Computed values

Formula & Space group & System & Method & Remark & Result & experiment \\
\hline
monoclinic Mo2HfN3 & C2/m & - & DFT (PBE) & - & formation energy -0.73 eV per atom & - \\
AlB2-type TiB2 & P6/mmm & - & DFT (PBEsol) & - & average DOS within approximately ±0.2 eV of the Fermi level 0.134 states/eV per atom; polycrystalline shear modulus in the Voigt-Reuss-Hill approximation 270.7 GPa; VRH-averaged elastic modulus E 606.0 GPa; elastic constant C11 677.9 GPa; elastic constant C12 69.99 GPa; elastic constant C13 109.8 GPa & shear modulus = 263 GPa (isotropic average), Young's modulus = 530 GPa (hexagonal), C11 = 690 GPa (hexagonal, single crystal, 298 K), C12 = 48 GPa (single crystal, dynamic resonance), C13 = 93 GPa (single crystal, dynamic resonance) \\
monoclinic VNbO5 & Cm & -0.8% biaxial strain in the (001) plane & rSCAN & - & me* 1.43 m₀ & - \\
trigonal Ti4S2Se3Te3 & P3m1 & - & r2SCAN+D3(BJ) & - & formation energy -1.18 eV per atom & - \\
orthorhombic Sn2Mg3Pt3 & Pmm2 & - & DFT (PBEsol) & - & average DOS within approximately ±0.2 eV of the Fermi level 0.379 states/eV per atom & - \\
tetragonal GeSi3 & P-4m2 & -3% biaxial strain in the (100) plane & B3LYP & - & calculated E_gap 1.33 eV & - \\
rhombohedral Cu4NaSb2 & R-3m & - & PET-OMAD-S (machine-learned potential) & - & formation energy -0.08 eV per atom & - \\
monoclinic SnZrSr2O6 & C2/m & - & DFT (PBE) & - & me* 0.50 m₀ & - \\
rhombohedral RuBiLaScO6 & R3 & - & r2SCAN+rVV10 & - & calculated E_gap 0.00 eV & - \\
monoclinic Al2Ga2GeO8 & Cm & - & DFT (PBE) & - & lattice constant a 12.16 Å; lattice parameter b 2.995 Å; lattice constant c 9.389 Å; calculated density 4.667 g/cm^3; mean distance to the closest neighbouring atom 1.844 Å; conventional unit cell angle β 124.9 ° & - \\
tetragonal LaSH & P4/nmm & - & DFT (PBE) & - & elastic constant C44 44.11 GPa; ν (Hill average) 0.270; polycrystalline longitudinal sound velocity 4.911 km s⁻¹; transverse elastic wave velocity in the polycrystal 2.755 km s⁻¹; θD from elastic constants 347.1 K & - \\
monoclinic Ge2STe & Cm & +2.4% uniaxial strain along [100], other dimensions held & rev-vdW-DF2 & - & strain energy 2.010 meV atom⁻¹; stress along the uniaxial loading direction (positive for tension) 1.008 GPa & - \\
tetragonal CuSrOF & P4/nmm & - & SevenNet-0 (machine-learned potential) & - & lowest zone-center optical phonon frequency (negative if imaginary) -182.6 cm⁻¹ & - \\
orthorhombic InGa2P2As & Imm2 & - & GFN1-xTB (tight binding) & without LO-TO splitting & highest optical phonon frequency at Γ 345 cm⁻¹ & - \\
delta-WN & P-6m2 & - & DFT (PBE) & - & average DOS within approximately ±0.2 eV of the Fermi level 0.525 states/eV per atom; ⟨vF⟩ 6.953 10⁵ m/s; polycrystalline shear modulus in the Voigt-Reuss-Hill approximation 168.1 GPa; VRH-averaged elastic modulus E 438.9 GPa; elastic constant C11 651.9 GPa; elastic constant C12 189.8 GPa & WN (phase not stated): Young's modulus = 390 GPa (single crystal) \\
rhombohedral B2NP & R3m & - & DFT (PBE) & - & mean atomic volume 8.9 A^3/atom & - \\
rhombohedral TiMg2GeO6 & R3 & - & SCAN & - & me* 1.51 m₀ & - \\
orthorhombic Ti4HfC2N3 & Imm2 & -2% biaxial strain in the (001) plane & DFT (PBE) & - & distance from Ti to its farthest first-shell neighbor 2.244 Å; out-of-plane strain normal to (001) 1.156 % & - \\
zincblende GaAs & F-43m & +3% biaxial strain in the (001) plane, other dimensions held & DFT (r2SCAN) & - & mean distance to the closest neighbouring atom 2.503 Å; minimum first-shell distance around Ga 2.503 Å; distance from Ga to its farthest first-shell neighbor 2.503 Å & - \\
orthorhombic CdYRbN2 & Ima2 & - & DFT (PBEsol) & - & calculated density 4.394 g/cm^3; mean distance to the closest neighbouring atom 2.404 Å; lattice constant a 8.164 Å; lattice parameter b 8.657 Å; lattice constant c 13.47 Å & - \\
monoclinic SnSi4Ge5 & Cm & +0.75% uniaxial strain along [010] & GFN1-xTB (tight binding) & - & mean atomic volume 24.0 A^3/atom & - \\
trigonal SnMg4SiO8 & P3m1 & +1.5% uniaxial strain along [0001], other dimensions held & DFT (PBEsol) & - & lowest zone-center optical phonon frequency (negative if imaginary) 93.31 cm⁻¹; one-third of the trace of the high-frequency dielectric tensor 3.257; direction-averaged n(0) 1.805; refractive index difference ne − no 0.071 & - \\
Ir5Rh & Pmm2 & - & DFT (PBE) & - & mean atomic volume 14.5 A^3/atom & - \\
AlGa2PAs2 & Imm2 & - & DFT (PBE) & - & polycrystalline longitudinal sound velocity 5.455 km s⁻¹; transverse elastic wave velocity in the polycrystal 3.197 km s⁻¹; θD from elastic constants 372.8 K & - \\